At the DFT (r2SCAN) level, a (001)-oriented slab of ZrIr4Sn6 (with a thickness of about 10 Å, orientation given in the ordered crystal's own axes) shows an electron work function of 4.7 eV.